MACE-MPA-0 (machine-learned potential) gives BiScZn [#129] (remark: doubtful: it relaxed to a cell whose proportions differ from the given one's by over 8%) a bulk modulus of 32 GPa.
DFT-r2SCAN gives CrNaS2 [#164] (on the lattice of NaRhS2) a bulk modulus of 70 GPa.
SevenNet-l3i5 (machine-learned potential) predicts that Al5Cu2NiRu2 [#8] has a bulk modulus of 134 GPa.
PET-OMat-S (machine-learned potential) gives Ag2Mn3 [#139] a bulk modulus of 107 GPa.
PET-OMAD-S (machine-learned potential) predicts that AuPdTa6 [#123] has a bulk modulus of 196 GPa.
SevenNet-l3i5 (machine-learned potential) predicts that CdSnP2 [P-4m2] has a bulk modulus of 53 GPa.
DFT-PBEsol gives Ni2RuAlC [#123] a bulk modulus of 242 GPa.
DFT-PBEsol predicts that Co3MoB2 [#191] has a bulk modulus of 309 GPa.